Calculated properties

crystal, space group, system, theory, remark, result
SiO2 on Si(110), -, added F atom (bonded to 1 Si at 1.57 Å; 4.8 Å into the amorphous SiO2 from the interface) at a Si dangling bond (backed by three O) with added F (charge 0; 4.6 Å into the amorphous SiO2 from the interface) in a stack, HSE06 ΔSCF, atoms' shifts narrowly missed their lab check; one small model of the interface, "F 1s BE (vs. Si VBM, calibrated to one measured peak) 686.08 eV"
hafnium zirconate, "Pc, #7", "tungsten atom occupying a hafnium lattice site complexed with a silicon atom occupying a hafnium lattice site (W_Hf–Si_Hf), polar orthorhombic phase, alternating Hf/Zr (001) layers, charge state -1, S = 3/2, approximately C1 symmetry", DD-PBE0 on HSE06 geometries, -, total spin population on the Hf atoms 0.04 electrons; total spin population on the O atoms 0.65 electrons; total spin population on the Si atoms 0.00 electrons; total spin population on the W atoms 2.17 electrons; total spin population on the Zr atoms 0.14 electrons
hexagonal boron nitride, -, "silicon atom occupying a boron lattice site complexed with a silicon atom occupying a boron lattice site (Si_B–Si_B), at the measured lattice, charge +1, spin 1/2, about C1 symmetry, nucleus: Si with 3 N at 1.69 to 1.71 Å, part of the defect and with the most spin", HSE06, -, Voronoi atomic spin population ρ 0.597 electrons; s-orbital spin population in the atom's PAW sphere 0.096 electrons; p-orbital spin population in the atom's PAW sphere 0.177 electrons; Nd↑ − Nd↓ in the atom's PAW sphere 0.013 electrons
monoclinic HfO2, P21/c, "F on O's site, threefold O site, charge -1", r2SCAN + T-matrix, not checked against measurements; the defect's scattering is probably a little low; a charged defect's resonance can depend on the cell's size; the change in the bonds probably reaches beyond the atoms calculated; the host's anharmonic force constants fit less well than usual; sensitive to a small gap between the defect's levels, "first (lowest) phonon-scattering resonance frequency, from phase shifts, whether sharp or broad 5.6 THz"